First-principles data

HfCo2NiSi5 (P3m1), tin-for-silicon substitution (SnSi) (site 5 of 5), 1 in 20 by AM05 -> average DOS within approximately ±0.4 eV of the Fermi level 0.385 states/eV per atom
Hf4Nb2Al3C3 (C2/c), indium-for-aluminum substitution (InAl) (site 2 of 2), 1 in 6 by r²SCAN -> average DOS within approximately ±0.4 eV of the Fermi level 0.329 states/eV per atom
CaCuO2 (P4/mmm), magnesium-for-copper substitution (MgCu), 12.5% Mg by rMS-RPBEl -> average DOS within approximately ±0.4 eV of the Fermi level 0.159 states/eV per atom
Ca2Co3O8 (C2/m) by HSE12s -> average DOS within approximately ±0.4 eV of the Fermi level 0.000 states/eV per atom, largest local magnetic moment (spin contribution) 1.072 μ_B
NbPtGe (P-6m2), neutral Nb vacancy, 36-atom cell by GGA-PBEsol -> average DOS within approximately ±0.4 eV of the Fermi level 0.582 states/eV per atom
Fe7Ir (I4/mmm), neutral iridium vacancy (VIr), 32-atom cell by r²SCAN+SOC -> average DOS within approximately ±0.4 eV of the Fermi level 0.707 states/eV per atom, net spin magnetisation per cell 79.53 μ_B, largest local magnetic moment (spin contribution) 2.915 μ_B, magnitude of the largest atomic orbital magnetic moment 0.066 μ_B
Zr2Ir3PtSi4 (P-4m2), neutral zirconium vacancy (VZr), 30-atom cell by r²SCAN -> average DOS within approximately ±0.4 eV of the Fermi level 0.400 states/eV per atom
eta2-AlCu, mercury-for-aluminum substitution (HgAl) (next to 3 Al and 8 Cu), 20% Hg by r²SCAN -> average DOS within approximately ±0.4 eV of the Fermi level 0.229 states/eV per atom